Task: estimate the revPBE+D3(BJ) result for a neutral Te-on-Bi antisite in a sheet of BiSbTe3 (20-atom cell) (remark: doubtful).
Answer: workfunction 4.40 eV

Q: What does PBE0+D3(BJ)-ATM give for a Cd1 In1 O4 Sc1(11-20) slab [R3m] (6.8 Å thick film)?
A: The EA is 2.98 eV.

Task: estimate the r2SCAN result for an ordered Ta0.5Nb0.5C(11-20) slab [P-6m2] (7.6 Å thick film).
Answer: workfunction 3.80 eV

Q: What does PBE give for HfMoN2 [P-6m2]?
A: The C13 is 157.7 GPa, the C33 is 615.6 GPa, the C44 is 175.0 GPa, the Poisson's ratio νH in the Hill approximation is 0.240, the polycrystalline longitudinal sound velocity is 6.830 km/s and the transverse sound velocity vt of the polycrystalline aggregate is 3.994 km/s.